gaseous Mn(allyl)2, name: bis(allyl)manganese / ωB97M-V//ωB97X-D3(BJ) (remark: a ground state's spin is unsure) / multiplicity of the electronic ground state: 4
gaseous Cu(C2H5)(acac), acac: acetylacetonate / ωB97M-V//ωB97X-D3(BJ) / ground-state spin multiplicity (2S+1): 2
gaseous Pt(CH3)2(CO)2 / ωB97M-V//PBE0-D3(BJ) / ground-state spin multiplicity (2S+1): 1
gaseous Fe(triaz)3, triaz: 1,3-diisopropyltriazenido / ωB97M-V//PBE0-D3(BJ) (remark: a ground state's spin is unsure) / ground-state spin multiplicity (2S+1): 2
gaseous RhBr2 / ωB97M-V//PBE0-D3(BJ) / ground-state spin multiplicity (2S+1): 4
gaseous Ir(SiH3), name: (silyl)iridium / ωB97M-V//ωB97X-D3(BJ) / multiplicity of the electronic ground state: 3
gaseous AlMe / ωB97M-V//PBE0-D3(BJ) / ground-state spin multiplicity (2S+1): 1
gaseous TeO(OH)⁺, cation of: hydroxooxotellurium / ωB97M-V//ωB97X-D3(BJ) / multiplicity of the electronic ground state: 1